a-SiC:H (42 at.% H, Si₄₀C₄₄H₆₀), one NO molecule, in the limiting constriction of one cell, whose centre lies 1.61 Å from the nearest atom of the undistorted network, shortest contact 1.92 Å for N···H; r²SCAN+rVV10 (remark: not checked against measurements; the glass is a bond-switching model; the search can miss sites where the gas takes an electron or reacts; for the intact gas, which may also react with the glass); overall permeation barrier along the optimal minimum-energy path (MEP) through the glass, referenced to the isolated gas species: 0.74 eV; migration barrier from the lowest-energy site to the highest saddle point on the most favorable path through the glass: 0.98 eV; ZPE correction to the activation energy of permeation: 0.05 eV
a-Si₂N₂O, one Kr atom, at the bottleneck of one cell, ring of 5 Si, 4 N and 1 O atoms, centered 2.04 Å from the nearest atom of the unperturbed glass, shortest Kr–Si distance 2.46 Å; r²SCAN+rVV10 (remark: not checked against measurements; a learned potential made the glass); overall permeation barrier along the optimal minimum-energy path (MEP) through the glass, referenced to the isolated gas species: 6.58 eV; migration barrier from the lowest-energy site to the highest saddle point on the most favorable path through the glass: 5.62 eV; ZPE correction to the activation energy of permeation: 0.03 eV
low-density a-SiO₂, one He atom, at the migration bottleneck of one glass model, inside a ring with 8 Si and 8 O members, centred 2.31 Å from the nearest atom before gas insertion, tightest contact 2.44 Å from guest He to host O; r²SCAN+rVV10 (remark: not checked against measurements; the glass is a bond-switching model); overall permeation barrier along the optimal minimum-energy path (MEP) through the glass, referenced to the isolated gas species: 0.11 eV; migration barrier from the lowest-energy site to the highest saddle point on the most favorable path through the glass: 0.15 eV; ZPE correction to the activation energy of permeation: 0.03 eV
a-Si₄O₅N₂, one Xe atom, at the bottleneck of one simulation cell, within a ring of 9 Si, 2 N and 7 O, centered 1.84 Å from the nearest atom of the unperturbed glass, shortest contact Xe···O 2.61 Å; PBE0-D3(BJ) on r²SCAN+rVV10 geometries (remark: not checked against measurements; a learned potential made the glass); overall permeation barrier along the optimal minimum-energy path (MEP) through the glass, referenced to the isolated gas species: 4.70 eV; migration barrier from the lowest-energy site to the highest saddle point on the most favorable path through the glass: 4.47 eV
organosilica glass (SiCOH) with equimolar CH3 and Si (model composition Si₂₂C₂₂O₃₃H₆₆), one CH4 molecule, in the limiting constriction of one cell, whose centre lies 1.79 Å from the nearest atom of the undistorted network, shortest contact 2.25 Å for H···O; r²SCAN on r²SCAN+rVV10 geometries (remark: not checked against measurements; the glass is a bond-switching model; one of the path's saddles is unconfirmed, so the barrier may be too low; a lower path may be missing); overall permeation barrier along the optimal minimum-energy path (MEP) through the glass, referenced to the isolated gas species: 0.56 eV; migration barrier from the lowest-energy site to the highest saddle point on the most favorable path through the glass: 0.64 eV
a-Nb₂O₅, one He atom, at the migration bottleneck of one glass model, inside a ring with 7 Nb and 7 O members, centred 1.98 Å from the nearest atom before gas insertion, tightest contact 2.12 Å from guest He to host O; r²SCAN on r²SCAN+rVV10 geometries (remark: not checked against measurements; a learned potential made the glass); overall permeation barrier along the optimal minimum-energy path (MEP) through the glass, referenced to the isolated gas species: 0.77 eV; migration barrier from the lowest-energy site to the highest saddle point on the most favorable path through the glass: 0.75 eV
hydrogenated silicon nitride glass (SiN:H, H atomic fraction 20%) represented by Si₄₄N₆₂H₂₆, one triplet O2 molecule, at the bottleneck found in one amorphous cell, encircled by 7 Si and 7 N atoms, centered 1.92 Å from the closest unperturbed network atom, O and H making the closest contact at 2.18 Å; rev-vdW-DF2 on r²SCAN+rVV10 geometries (remark: not checked against measurements; the glass is a bond-switching model; the search can miss sites where the gas takes an electron or reacts; for the intact gas, which may also react with the glass; the gas is partly an ion, which semilocal DFT favours); overall permeation barrier along the optimal minimum-energy path (MEP) through the glass, referenced to the isolated gas species: 2.05 eV; migration barrier from the lowest-energy site to the highest saddle point on the most favorable path through the glass: 1.78 eV
amorphous silicon oxyfluoride (SiOF) whose F atomic fraction is 7% (represented by Si₃₆F₈O₆₈), one H2 molecule, at the migration bottleneck of one glass model, inside a ring with 7 Si and 7 O members, centred 2.06 Å from the nearest atom before gas insertion, tightest contact 2.37 Å from guest H to host O; rev-vdW-DF2 on r²SCAN+rVV10 geometries (remark: not checked against measurements; the glass is a bond-switching model); overall permeation barrier along the optimal minimum-energy path (MEP) through the glass, referenced to the isolated gas species: 0.26 eV; migration barrier from the lowest-energy site to the highest saddle point on the most favorable path through the glass: 0.39 eV
H-containing amorphous SiBCN (8 at.% H, simulated as Si₂₈B₂₄N₅₄C₈H₁₀), one HF molecule; r²SCAN+rVV10 (remark: not checked against measurements; the glass is a bond-switching model; for the intact gas, which may also react with the glass; may be too low, as a cell with no path isn't counted; in some cells the gas reacts beyond the saddle); median E_a for permeation (highest transition state on the easiest route through the glass vs. the free gas, n = 3 cells): -0.13 eV; permeation activation energy E_P including zero-point energy (highest point of the easiest path across the glass, gas-phase reference, 3-cell median): -0.07 eV; median migration energy E_m of 3 model cells (deepest site to the peak of the lowest-barrier path across the glass): 0.71 eV; ZPVE-corrected diffusion energy barrier (top of the easiest percolation path through the glass, lowest-energy site taken as zero, median over 3 cells): 0.70 eV
amorphous Al3O3N, one He atom, at one cell's bottleneck, in a ring of 4 Al, 1 N and 3 O atoms, centred 0.97 Å from the nearest atom of the undisturbed glass, closest contact He to O 1.87 Å; r²SCAN+rVV10 (remark: not checked against measurements; a learned potential made the glass; bonds of the glass change); overall permeation barrier along the optimal minimum-energy path (MEP) through the glass, referenced to the isolated gas species: 2.20 eV; migration barrier from the lowest-energy site to the highest saddle point on the most favorable path through the glass: 1.86 eV; ZPE correction to the activation energy of permeation: 0.08 eV
amorphous Si₂₈B₆P₄O₇₅ (BPSG, 3 B : 2 P : 14 Si), one Kr atom, site: bottleneck of one cell, ring atoms: 7 Si, 1 B, 3 P, 11 O, center to nearest atom of undisturbed glass: 2.3 Å, closest contact: Kr–O 2.76 Å; r²SCAN on r²SCAN+rVV10 geometries (remark: not checked against measurements; the glass is a bond-switching model); overall permeation barrier along the optimal minimum-energy path (MEP) through the glass, referenced to the isolated gas species: 1.33 eV; migration barrier from the lowest-energy site to the highest saddle point on the most favorable path through the glass: 1.31 eV
a-Zr₂Al₂O₇, one He atom, at the bottleneck of one cell, ring of 2 Al, 2 Zr and 4 O atoms, centered 1.34 Å from the nearest atom of the unperturbed glass, shortest He–Al distance 1.83 Å; r²SCAN on r²SCAN+rVV10 geometries (remark: not checked against measurements; a learned potential made the glass; bonds of the glass change); overall permeation barrier along the optimal minimum-energy path (MEP) through the glass, referenced to the isolated gas species: 1.93 eV; migration barrier from the lowest-energy site to the highest saddle point on the most favorable path through the glass: 1.66 eV
organosilicate glass (SiCOH) with one methyl group to three Si (modelled as Si30C10O55H30), one CO molecule, at one cell's bottleneck, in a ring of 11 Si and 11 O atoms, centred 1.73 Å from the nearest atom of the undisturbed glass, closest contact O to H 2.29 Å; PBE0-D3(BJ) on r²SCAN+rVV10 geometries (remark: not checked against measurements; the glass is a bond-switching model); overall permeation barrier along the optimal minimum-energy path (MEP) through the glass, referenced to the isolated gas species: 0.53 eV; migration barrier from the lowest-energy site to the highest saddle point on the most favorable path through the glass: 0.82 eV
OH-containing amorphous SiO₂ (OH/Si molar ratio 1/6, cell composition Si₃₆O₇₅H₆), one Kr atom; PBE0-D3(BJ) on r²SCAN+rVV10 geometries (remark: not checked against measurements; the glass is a bond-switching model); median E_a for permeation (highest transition state on the easiest route through the glass vs. the free gas, n = 5 cells): 1.42 eV; median migration energy E_m of 5 model cells (deepest site to the peak of the lowest-barrier path across the glass): 1.77 eV
a-SiCN:H (21 at.% H, Si₄₆N₃₂C₂₆H₂₈), one Kr atom, in the ring of 8 Si, 4 C and 4 N atoms forming one cell's bottleneck, centered 1.57 Å from the closest atom of the undeformed glass, with a closest contact of 2.20 Å between Kr and H; PBE0-D3(BJ) on r²SCAN+rVV10 geometries (remark: not checked against measurements; the glass is a bond-switching model); overall permeation barrier along the optimal minimum-energy path (MEP) through the glass, referenced to the isolated gas species: 2.39 eV; migration barrier from the lowest-energy site to the highest saddle point on the most favorable path through the glass: 2.74 eV
OSG (SiCOH) with two methyl groups per three Si atoms (modeled as Si₂₇C₁₈O₄₅H₅₄), one Kr atom, in the limiting constriction of one cell, whose centre lies 2.53 Å from the nearest atom of the undistorted network, shortest contact 2.77 Å for Kr···H; rev-vdW-DF2 on r²SCAN+rVV10 geometries (remark: not checked against measurements; the glass is a bond-switching model); overall permeation barrier along the optimal minimum-energy path (MEP) through the glass, referenced to the isolated gas species: 0.26 eV; migration barrier from the lowest-energy site to the highest saddle point on the most favorable path through the glass: 0.50 eV
a-C:H with a hydrogen content of 36 at.% (simulation cell C₉₆H₅₄), one NH3 molecule, at the diffusion bottleneck of one model cell, within a ring of 26 carbon atoms, centred 1.48 Å from the nearest atom of the undistorted glass, with a closest contact of 1.78 Å between N and H; rev-vdW-DF2 on r²SCAN+rVV10 geometries (remark: not checked against measurements; the glass is a bond-switching model; for the intact gas, which may also react with the glass); overall permeation barrier along the optimal minimum-energy path (MEP) through the glass, referenced to the isolated gas species: 2.48 eV; migration barrier from the lowest-energy site to the highest saddle point on the most favorable path through the glass: 2.93 eV
a-ZrSiO₄, one He atom, at the bottleneck of one simulation cell, within a ring of 5 Zr, 4 Si and 9 O, centered 2.05 Å from the nearest atom of the unperturbed glass, shortest contact He···O 2.22 Å; PBE0-D3(BJ) on r²SCAN+rVV10 geometries (remark: the same calculation in r2SCAN+rVV10 missed its lab check on average over such films; a learned potential made the glass); overall permeation barrier along the optimal minimum-energy path (MEP) through the glass, referenced to the isolated gas species: 0.45 eV; migration barrier from the lowest-energy site to the highest saddle point on the most favorable path through the glass: 0.42 eV
a-HfO₂, one He atom, at the migration bottleneck of one glass model, inside a ring with 4 Hf and 4 O members, centred 1.89 Å from the nearest atom before gas insertion, tightest contact 2.09 Å from guest He to host O; r²SCAN+rVV10 (remark: not checked against measurements; a learned potential made the glass; the top is approximate, as no saddle converged); overall permeation barrier along the optimal minimum-energy path (MEP) through the glass, referenced to the isolated gas species: 1.46 eV; migration barrier from the lowest-energy site to the highest saddle point on the most favorable path through the glass: 1.39 eV; ZPE correction to the activation energy of permeation: 0.08 eV
threefold-coordinated (sp²) amorphous BN, one He atom; r²SCAN+rVV10 (remark: not checked against measurements; the glass is a bond-switching model); median E_a for permeation (highest transition state on the easiest route through the glass vs. the free gas, n = 5 cells): 1.04 eV; permeation activation energy E_P including zero-point energy (highest point of the easiest path across the glass, gas-phase reference, 5-cell median): 1.11 eV; median migration energy E_m of 5 model cells (deepest site to the peak of the lowest-barrier path across the glass): 1.10 eV; ZPVE-corrected diffusion energy barrier (top of the easiest percolation path through the glass, lowest-energy site taken as zero, median over 5 cells): 1.15 eV
PSG with a 1:8 P:Si atomic ratio (modeled as Si₃₂P₄O₇₄), one HCl molecule, at the migration bottleneck of one glass model, inside a ring with 8 Si and 8 O members, centred 1.66 Å from the nearest atom before gas insertion, tightest contact 1.91 Å from guest H to host O; rev-vdW-DF2 on r²SCAN+rVV10 geometries (remark: not checked against measurements; the glass is a bond-switching model; for the intact gas, which may also react with the glass); overall permeation barrier along the optimal minimum-energy path (MEP) through the glass, referenced to the isolated gas species: 1.26 eV; migration barrier from the lowest-energy site to the highest saddle point on the most favorable path through the glass: 1.64 eV
amorphous Si₄₂C₁₀O₆₄ cell representing H-free SiOC with 9 at.% C, one CO molecule, bottleneck of one simulation cell, ring of 12 Si + 1 C + 11 O, centred 2.84 Å from the closest atom of the pristine glass, closest contact C···O 2.85 Å; r²SCAN+rVV10 (remark: not checked against measurements; the glass is a bond-switching model; for the intact gas, which may also react with the glass); overall permeation barrier along the optimal minimum-energy path (MEP) through the glass, referenced to the isolated gas species: -0.14 eV; migration barrier from the lowest-energy site to the highest saddle point on the most favorable path through the glass: 0.18 eV; ZPE correction to the activation energy of permeation: 0.03 eV
a-ZrO₂, one H2 molecule, in the limiting constriction of one cell, whose centre lies 1.32 Å from the nearest atom of the undistorted network, shortest contact 1.65 Å for H···O; r²SCAN on r²SCAN+rVV10 geometries (remark: not checked against measurements; a learned potential made the glass; bonds of the glass change; for the intact gas, which may also react with the glass; the gas reacts beyond the saddle; a lower path may be missing); overall permeation barrier along the optimal minimum-energy path (MEP) through the glass, referenced to the isolated gas species: 2.40 eV; migration barrier from the lowest-energy site to the highest saddle point on the most favorable path through the glass: 2.18 eV
H-containing amorphous SiOCN (11 at.% H, simulated as Si₄₀O₄₀N₁₈C₁₀H₁₄), one N2 molecule, at one cell's bottleneck, in a ring of 8 Si, 1 C, 2 N and 5 O atoms, centred 2.14 Å from the nearest atom of the undisturbed glass, closest contact N to H 2.38 Å; PBE0-D3(BJ) on r²SCAN+rVV10 geometries (remark: not checked against measurements; the glass is a bond-switching model; for the intact gas, which may also react with the glass); overall permeation barrier along the optimal minimum-energy path (MEP) through the glass, referenced to the isolated gas species: 0.31 eV; migration barrier from the lowest-energy site to the highest saddle point on the most favorable path through the glass: 0.58 eV